Formula & Space group & Functional & Result \\
\hline
Ca2CuF6 & Cmce & r2SCAN+U & occupation n_3d per Cu atom 9.1; band center ε_3d − E$_{VBM}$ of occupied Cu states -2.27 eV; occupation n_2p per F atom 5.8; band center ε_2p − E$_{VBM}$ of occupied F states -2.08 eV \\
Ba$_3$YAl$_2$O$_8$ & P2/c, no. 13 & DFT (r2SCAN) & m$_h$ at 13° to [001] 3.0 m0; hole effective mass at 13° from the normal to the bc plane 4.4 m0; hole effective mass along the b axis 5.5 m0 \\
K$_4$CdV$_5$O$_{15}$Cl & P4, no. 75 & r2SCAN+SOC & valence-band spin splitting 0.00 meV; conduction-band spin splitting Δ$_c$ 0.00 meV \\
RbNa$_2$CeBr$_6$ & R3, no. 146 & r2SCAN+U shifted to the HSE06 gap & direct optical absorption onset E$_{onset}$ at 1 μm⁻¹ 6.18 eV; theoretical absorption edge offset above E$_g$ 1.33 eV; direct optical absorption onset E$_{onset}$ at 10 μm⁻¹ 7.09 eV; linear absorption coefficient (direct transitions, 589 nm) 0.00 per μm; ideal PCE at 0.5 μm absorber thickness (direct transitions only) 0.0 % \\